DFT results

We ran transition-state theory on HSE06-D3(BJ)//r²SCAN+rVV10 on (dimethylamino)dimethyl(octyl)silane adsorbed on OH-terminated amorphous HfO2 (6.7 OH nm⁻²) (2.39 nm² cell, gas at 10 Pa) (remark: not checked against measurements; includes a rearrangement of the surface; one patch of a glass that a learned potential made) and found that its log10 of the equilibrium fractional coverage by the intact molecule at 250 °C, ignoring reactions is 0.0.
When the reaction Ru(EtCp)2 → C14H17Ru* + H* (by C-H scission; Ru(EtCp)2 = bis(ethylcyclopentadienyl)ruthenium) at a full inhibitor layer of (dimethylamino)trimethylsilane (bound by SiMe3(NMe2) → SiC5H14N* + ½ H2; 2.0 per nm²), less one molecule per cell, on bare Cu(100) slab (1.01 nm² cell) is calculated with r²SCAN+rVV10, the Bader charge of the reacting Cu atom at the transition state is 0.03 e, the Bader charge of the reacting C atom at the transition state is -0.32 e and the Bader charge of the reacting H atom at the transition state is -0.08 e.
We ran transition-state theory on r²SCAN+rVV10 on the reaction Ru(tmm)(CO)3 → C7H5O3Ru* + H* (by C-H scission; Ru(tmm)(CO)3 = tricarbonyl(trimethylenemethane)ruthenium) at a full inhibitor layer of (dimethylamino)dimethyl(octyl)silane (bound by SiMe2(nOct)(NMe2) → SiC12H28N* + ½ H2; 1.9 per nm²) on bare Ru(0001) slab (1.57 nm² cell, gas at 10 Pa) (remark: not checked against measurements; an unconfirmed saddle; with estimated vibrations) and found that its base-10 logarithm of the Arrhenius A factor for reaction from the adsorbed precursor state in s⁻¹ at 250 °C is 12.5 and its log10 of the rate constant from the adsorbed state in s⁻¹ at 250 °C is 5.2.
When the reaction MoOF4 → MoF4* + O* at a full inhibitor layer of butanethiol (bound by BuSH → C4H9S* + ½ H2; 6.1 per nm²), less one molecule per cell, on bare W(110) slab (1.48 nm² cell, gas at 10 Pa) is calculated with transition-state theory on optB88-vdW//r²SCAN+rVV10 (remark: not checked against measurements; from a constrained structure, not a true saddle; the rate leaves out the wait in a deeper state, so may be far too fast; the reference layer relaxed to a lower form; the top may be a constrained point on the way into the layer; with estimated vibrations), the decadic logarithm of the reverse reaction rate constant, k in s⁻¹, at 400 °C is -2.0 and the base-10 logarithm of the reactive sticking coefficient, 400 °C is 0.0.
When dicarbonyl(cyclopentadienyl)(ethyl)ruthenium adsorbed on a full inhibitor layer of acetic acid (bound by AcOH + OH* → C2H3O2* + H2O; 3.4 per nm²), less one molecule per cell, on OH-terminated amorphous SiO2 (4.1 OH nm⁻²) (1.45 nm² cell) is calculated with transition-state theory on r²SCAN+rVV10 (remark: not checked against measurements; one patch of a glass that a learned potential made; the slab has a lower form; with estimated vibrations), the Arrhenius parameter Ea of molecular desorption at 250 °C is 0.63 eV, the log10(A_des / s⁻¹) for molecular desorption at 250 °C is 17.9, the log10 k_des (k_des in s⁻¹) for desorption of the intact molecule at 150 °C is 10.4, the log10 k_des (k_des in s⁻¹) for desorption of the intact molecule at 250 °C is 11.8 and the log10 k_des (k_des in s⁻¹) for desorption of the intact molecule at 350 °C is 12.8.
When the reaction MoCl5 → MoCl4* + Cl* at a full inhibitor layer of iodoethane (bound by EtI → C2H5* + I*; 1.7 per nm²), less one molecule per cell, on bare (100) face of TiN (1.78 nm² cell, gas at 10 Pa) is calculated with transition-state theory on rev-vdW-DF2//r²SCAN+rVV10 (remark: not checked against measurements; an unconfirmed saddle; its electronic state is in doubt; the inhibitors move aside, over an unknown barrier; the product can fall back, so it assumes a further step that takes 1 s; with estimated vibrations), the log10 of the net rate per site in s⁻¹ at 250 °C, for this reaction in the absence of competing ones is 1.8, the log10 of the net rate per site in s⁻¹ at 400 °C, for this reaction in the absence of competing ones is 1.5 and the log10 of the net rate per site in s⁻¹ at 550 °C, for this reaction in the absence of competing ones is 1.4.